First-principles data

Formula & Case & Method & Remark & O K-edge absorption cross section at the 1st of 2 peaks [Mb] & O K-edge XAS peak cross-section (peak 2 of 2) [Mb] \\
\hline
amorphous InGaZnO4 (cooled at 270 K/ps) & O atom (neighbours Ga at 1.82 Å (which has 5 O), Ga at 1.85 Å (4 O), In at 2.30 Å (6 O), In at 2.62 Å (6 O)), defect-free, quenched sample 2, 1 eV broadening, energy scale calibrated to ZnO's measured peak & r²SCAN with a full core hole & not checked against measurements; a learned potential made the glass & 0.95 & 1.04 \\